Calculated properties

Crystal & Case & Functional & Remark & Result \\
\hline
elementary step AlCl3* → AlCl2* + Cl* on Al3Sc(111) (Al/Sc termination, N(CH3)2 precoverage 4.3 nm⁻²) & supercell area of 1.16 nm² & rev-vdW-DF2 & the saddle has no imaginary mode on a rigid slab; the surface itself rearranges & TS Al···Cl distance (bond cleavage) 3.38 Å; total net Bader charge of the adsorbed species in the TS geometry -0.86 e; ZPE(TS) − ZPE(reactant state) 0.00 eV \\
surface reaction AlCl(ads) → Al(ads) + Cl(ads) on Al/Ru-terminated RuAl(110) & - & rev-vdW-DF2 & - & TS Al···Cl distance (bond cleavage) 2.44 Å; imaginary frequency of the transition state (magnitude, rigid slab) 88 cm^-1; total net Bader charge of the adsorbed species in the TS geometry 0.48 e; ZPE(TS) − ZPE(reactant state) -0.02 eV \\